Calculated properties

With scalar-relativistic ωB97M-V, we obtain for a single gas-phase pair of neutral F and La atoms (lowest electronic state found, head-on collision, vs. center-of-mass energy) (remark: not checked against measurements) a distance of closest approach at 1000 eV of 0.4915 Å.
Calculations on a P interstitial (P_i) in GeAsSe (Pnna) with HSE06 hybrid DFT (remark: a lower state may be missing; this method missed its lab check on levels) yield a zero-phonon transition energy for electron capture by the q = 0 defect of 1.23 eV, a Franck–Condon shift for electron capture at charge 0 of 0.25 eV, a mean phonon energy of the q → q − 1 electron-capture transition with q = 0 of 18 meV, a lower limit on the Huang–Rhys factor for electron capture by a center of charge 0 of 13.7, a classical electron capture barrier for charge state 0 of 0.95 eV and an emission peak energy for radiative electron capture in charge state 0 of 0.98 eV.
Calculations on a C interstitial neighboring a substitutional Au impurity (C_i–Au_Si) in Si (charge 0, spin 3/2, about Cs symmetry, nucleus: Si with 3 Si at 2.34 to 2.35 Å and 1 Au at 2.49 Å, 5.06 Å from the atom with the most spin, mean of 2 alike) with DD-PBE0 on HSE06 geometries (remark: a state with opposed spins is lower; the ground state is unsure; the isotropic part lacks core polarization) yield an isotropic hyperfine interaction with the ²⁹Si nucleus of -38.0 MHz and an A_dip(²⁹Si) (A∥ = A_iso + 2A_dip) of -9.49 MHz.
Calculations on the gas-phase dissociation Sn(NHMe)(NEtMe) → Sn(NEtMe) + NHMe with r2SCAN-D4//ωB97X-D3(BJ) (remark: not checked against measurements) yield a dissociation energy at 0 K of 2.71 eV.
With HISS, we obtain for a H2_i molecule in a-In-Ga-Zn-O at an In:Ga:Zn atomic ratio of 1:4:1 (remark: a learned potential made the glass; not checked against measurements) a standard deviation of the lowest single-hop H2 migration barrier over void-adjacent sites in charge state 0 of 0.57 eV and a σ of the lowest single-step Ea over void-adjacent sites (H2 → M–H + O–H, q = 0) of 0.37 eV.
Calculations on a free-standing brookite TiO2 nanosheet with (111) faces and 2 cation layers (indexing cell: 9.2 × 5.4 × 5.1 Å, adsorbates: none) with r2SCAN+rVV10 (remark: not checked against measurements) yield a mean metal–ligand bond distance ⟨d⟩ in metal layer 1 numbered from the termination with the higher vacuum level of 1.906 Å and a mean metal–ligand bond distance ⟨d⟩ in metal layer 2 numbered from the termination with the higher vacuum level of 1.887 Å.
With DFT-LDA, we obtain for R-stacked bilayer MoSe2 halfway between the AbA BcB and AbA CaC stackings (under a normal load of 1 GPa, stacking sequence read from the bottom, uppercase = anion) (remark: not checked against measurements) a H − H(AbA BcB) of 28.43 meV per unit cell and a vertical separation between the closest atomic planes of neighboring layers of 3.062 Å.
With ωB97M-V/C-PCM//B3LYP-D4, we obtain for Si–N bond cleavage by HF together with H3O⁺ in the silicon nitride cluster model Si(NH2)(OH)2-N(SiH3)2 in aqueous solution (extra explicit H2O: 3, etchant: 1 mol/L, preassociated, mechanism: associative) (remark: this method missed its lab check; the change with temperature is unreliable; probably overstates the barrier, as another protonated group would leave first; ωB97M-V's Si-N barriers are far below those from measured etch rates) a log10(k_Eyring/s⁻¹) per bond at 80 °C with 1 mol/L pre-associated etchant of 7.8.
With r2SCAN+rVV10//rev-vdW-DF2, we obtain for the reaction Ru(cymene)(chd)* + O* → Ru(cymene)* + cyclo[CH(O)CH2CH2CHCHCH]* on Ru(10-15) (chd: 1,3-cyclohexadiene, cymene: p-cymene) (remark: the same calculation in rev-vdW-DF2 missed its lab check; the barrier may be far too high, as the path may not begin at the reactant's lowest pose) a transition-state energy relative to the separately adsorbed reactants of 3.20 eV.
Calculations on a vacancy on N's site in wurtzite AlN (P63mc) (charge +3, no free-carrier scattering, 1e20 defects/cm³) with PBEsol (partly with r2SCAN force constants) + T-matrix and Boltzmann transport (remark: the same calculation in r2SCAN missed its lab check on dopants that give free carriers; the defect's scattering is probably a little low; a lower structure may have been missed; this charge state may not be the stable one) yield a lattice thermal conductivity perpendicular to the c axis at room temperature of 128 W/mK and a lattice thermal conductivity along the c axis at room temperature of 121 W/mK.
Calculations on the capture of a free electron by vapor-phase WF(OH) with dissociation to WF⁻ + OH with CCSD(T)//ωB97X-D3(BJ) (remark: not checked against measurements; a ground state's spin is unsure) yield a thermochemical onset at 0 K of 4.08 eV.
With HSE06 hybrid DFT, we obtain for an O atom (bonded to 3 Hf at 2.03 to 2.12 Å; 2.8 Å from the defect's centre; 5.8 Å into the amorphous HfO2 from the interface) at interstitial H (charge -1; 4.2 Å into the amorphous HfO2 from the interface) in a stack of amorphous HfO2 on an amorphous Al2O3 substrate (remark: one small model of the interface; includes a wider rearrangement of the stack) a ground-state IAO charge of O of -0.77 e.
With ωB97X-D3(BJ), we obtain for gaseous MoCp(CO)2(NO) a μ of 3.64 D.
With r2SCAN-D4//ωB97X-D3(BJ), we obtain for the unimolecular decomposition of C2F4 to 2 CF2 in the gas phase (parent molecule: tetrafluoroethylene) (remark: not checked against measurements) a dissociation energy at 0 K of 3.19 eV.
Calculations on a Hf-for-Ga substitution (HfGa) in GaP (Δμi = 0 for all elements, relative to the elemental phases) with rev-vdW-DF2 with HSE06 band edges (remark: not checked against measurements) yield a formation energy with the Fermi level at midgap of 0.86 eV and a thermodynamically stable charge state at EF = E_VBM + Eg/2 of 1 e.
With optB88-vdW//rev-vdW-DF2, we obtain for the reaction Zn(C2H5)F* → ZnF* + C2H5* on Mo(110) (remark: the same calculation in rev-vdW-DF2 missed its lab check) a forward activation barrier from the adsorbed reactant of 0.04 eV and an Ea,app (from the gas-phase reactant) of -1.80 eV.
Calculations on the reaction 2 Rh(CH2CHCH2)(CO)2(g) + 9 AlH(CH3)2(g) → Rh2Al9(s) + 3 C2H2(g) + 4 CO(g) + 2 H2(g) + 9 CH3(g) + 9 CH4(g) with rev-vdW-DF2 (remark: this method missed its lab check, putting depositions too far uphill) yield a reaction energy from total electronic energies of 9.68 eV, a reaction free energy ΔG(T = 200 °C, pi = 1 bar for each gas) of 0.86 eV, a reaction free energy ΔG(T = 300 °C, pi = 1 bar for each gas) of -0.86 eV and a reaction free energy ΔG(T = 400 °C, pi = 1 bar for each gas) of -2.53 eV.
With DD-PBE0 on HSE06 geometries, we obtain for F on C's site next to a vacancy of Si in 4H-SiC (P63mc) (4H polytype, charge +2, spin 3/2, on the hexagonal site of Si and the quasi-cubic site of C, about Cs symmetry, nucleus: Si with 4 C at 1.84 to 1.89 Å, 1.84 Å from the atom with the most spin, mean of 4 alike) (remark: a state with opposed spins is lower; not HSE06's ground state; the isotropic part lacks core polarization) an isotropic hyperfine interaction with the ²⁹Si nucleus of 10.1 MHz and an A_dip(²⁹Si) (A∥ = A_iso + 2A_dip) of 0.20 MHz.
Calculations on TaBr4 adsorbed on Al-terminated Al3Ta(110) with detailed balance with unit sticking on r2SCAN+rVV10//rev-vdW-DF2 (remark: the same calculation in rev-vdW-DF2 missed its lab check on binding energies) yield a lg(k_des/s⁻¹) at T = 200 °C of -16.7, a lg(k_des/s⁻¹) at T = 300 °C of -10.6 and a lg(k_des/s⁻¹) at T = 400 °C of -6.4.
Calculations on the gas-phase reaction Ge(OiPr)4 → Ge(OH)(OiPr)3 + propene with PBE0-D3(BJ) (remark: not checked against measurements) yield a single-step barrier height in enthalpy at 298 K of 237.5 kJ mol⁻¹ and an entropy of activation at 298 K and 1 bar (one step) of 17 J/(mol K).
Calculations on an N atom (in C6H18HfN3; bonded to 2 C and Hf; accepting an H bond from O; one of 3 alike) of the adsorbed product of the step O-H* + Hf(NMe2)4 → O-Hf(NMe2)3* + HNMe2 on hydroxylated hexagonal La2O3(0001) with a surface OH concentration of 10.0 × 10¹⁴ cm⁻² (areal coverage of 0.83 per square nanometer) with r2SCAN+rVV10 (remark: one of several forms of this termination; the surface is metastable, as it has a lower form; the product may have lower forms) yield a d(N–C) of 1.45 Å, a d(N–Hf) of 2.17 Å, a H···A hydrogen-bond length (accepted from O) of 2.04 Å and a height relative to the topmost heavy atom of the surface before adsorption of 1.8 Å.
With ωB97X-D3(BJ), we obtain for gaseous PtBr(CO)⁺ (singlet, cation of: bromo(carbonyl)platinum) a charge on the Pt atom from Hirshfeld population analysis (HPA) of 0.64 e, a charge on the Br atom from Hirshfeld population analysis (HPA) of 0.10 e and a Hirshfeld partial charge on the carbonyl (CO) ligand of 0.26 e.
With transition-state theory on r2SCAN+rVV10, we obtain for the reaction [C2H6N]* + Ru(dmbd)(CO)3 → [C2H6N]Ru(dmbd)(CO)2* + CO (Ru(dmbd)(CO)3 = tricarbonyl(2,3-dimethylbutadiene)ruthenium) at a full inhibitor layer of bis(dimethylamino)dimethylsilane (bound by SiMe2(NMe2)2 → SiC4H12N* + C2H6N*; 1.1 per nm²), less one molecule per cell, on clean TiN(100) (1.78 nm² supercell, gas pressure 10 Pa) (remark: not checked against measurements; a lower path may exist; from a constrained structure, not a true saddle; with estimated vibrations) an Arrhenius activation energy of the reaction from the adsorbed state at 250 °C of 3.16 eV, a lg(A/s⁻¹) for the forward reaction of the adsorbed reactant, T = 250 °C of 13.1, a log10 k_fwd (k_fwd in s⁻¹, adsorbed reactant) at 250 °C of -17.4, a log10(k_−1/s⁻¹) for the reverse step at 250 °C of 4.4 and a lg of the reactive collision probability at the surface at 250 °C of -21.3.
With r2SCAN+rVV10, we obtain for (2,4-dimethylpentadienyl)(ethylcyclopentadienyl)ruthenium adsorbed on bare Cu(111) (coverage 0.67 per nm², intact) (remark: this method missed its lab check) an adsorption energy (negative if bound) of -1.16 eV.
With RPBE, we obtain for a Si dangling bond (backed by three Si, a centre of the Pb family) near the interface of SiO2 on Si(110) (0.9 Å into the Si from interface 1, total charge 0, reaction: Si• + HCl → Si-Cl + H) (remark: one path at one site in one model; the released atom ends up bonded, not free; not checked against measurements) an energy barrier from the initial state to the transition state of 0.21 eV, a reverse barrier of 1.17 eV and a reaction energy, ΔE of -0.96 eV.
With r2SCAN ΔSCF, we obtain for a Ti interstitial (Ti_i) in m-HfO2 (charge +4, atom: O with 1 Ti at 1.83 Å and 3 Hf at 2.22 to 2.26 Å, 1.8 Å from the defect) (remark: such values missed their lab check) an O 1s core-level shift relative to the same site in the perfect crystal of 2.09 eV, an O 1s core-level binding energy shift relative to the average over O sites in the perfect crystal of 1.85 eV, an initial-state component of the oxygen 1s XPS chemical shift, referenced to the same crystallographic site in the defect-free host of 2.31 eV and a final-state relaxation contribution to the O 1s BE shift from the perfect-lattice value at the same site of -0.22 eV.
Calculations on the bcc Mo(110)/bcc Ta(110) (2 ML)/bcc Mo(110) trilayer (ordered bottom → top, strained ≤3.1%, close-packed directions in parallel) with r2SCAN meta-GGA (remark: an idealized interface) yield an interlayer distance between the lower Mo and Ta of 2.27 Å and a d_min(Mo–Ta) between the lower Mo and the Ta of 2.78 Å.
Calculations on the second transition state in the aqueous oxidation of the Si-Si bond of Si(SiH3)2(OH)-SiH3 (a cluster model of silicon) by HO2⁻ (3 further explicit waters, etchant at 1 mol/L, multistep oxidation; at this point: Si-O forms, Si-Si breaks, O-O breaks and H transfer) with ωB97M-V/SMD//B3LYP-D4 yield a Wiberg bond order (WBO) of the silicon–silicon bond to the leaving group of 0.64, a partial charge on the central Si from IAO population analysis of 0.81 e and an IAO partial charge of the leaving silicon atom of 0.24 e.
With r2SCAN meta-GGA, we obtain for GaN (wurtzite), Lu content 8.33% of cation sites (σ = 0, monodomain, single SQS configuration, Ga44Lu4N48) (remark: the same calculation in r2SCAN+rVV10 missed its lab check) a piezoelectric modulus d33 of 4.0 pm/V, a piezoelectric modulus d31 of -1.9 pm/V, a piezoelectric modulus d15 of -3.1 pm/V and a substrate-clamped piezoelectric response d33,f along c of 2.85 pm/V.
With transition-state theory on rev-vdW-DF2//r2SCAN+rVV10 (no better than guessing on published processes), we obtain for the initial uptake of bis(cyclopentadienyl)dihydridomolybdenum with no inhibitor on bare Mo(110) versus amorphous SiO2 with 4.1 OH per nm² (precursor at 10 Pa) (remark: this method missed its lab check on sticking probabilities; first steps on ideal surfaces, not a film's selectivity; one patch of a glass that a learned potential made; the slab has a lower form; this approach missed its lab check on selectivity; uptake on Mo(110) may be too high; uptake on SiO2 may be too high) a decadic logarithm of the uptake rate ratio r(Mo(110))/r(SiO2) at 350 °C of 6.5.
With LAK on r2SCAN geometries, we obtain for an In atom (bonded to 6 O at 2.11 to 2.36 Å) in amorphous In-Ga-Zn oxide (In:Ga:Zn = 1:3:6) (defect-free, quenched sample 4) (remark: such values missed their lab check, which had only other elements; a learned potential made the glass) a C_Q(¹¹⁵In) of 164 MHz.
With DFT (PBEsol), we obtain for perovskite-phase SrTiO3 with Ca occupying 4 of the Sr sites in 8 formula units (one quasi-random cell, (001) film at -2% biaxial strain, space group P42mc, pseudocubic axes a ≤ b) (remark: not checked against measurements; the perovskite cell's tilts and polarity may come from its cation order; for one orientation of the dopants) a ⟨B–X–B⟩ angle (B = octahedral cation, X = bridging anion) of 160.2 degrees.